HfN₃TiZr (P3m1), Sc on the Zr site, 25% Sc-doped
functional: optB88-vdW
density of electronic states g(E) within roughly 0.4 eV on either side of the Fermi level: 0.347 states/eV per atom

Sc3BiO4Se2 (Amm2)
functional: GGA-PBEsol
hole effective mass (harmonic mean over directions): 0.671 m₀
highest Gamma-point phonon wavenumber of the calculated cell: 641.6 1/cm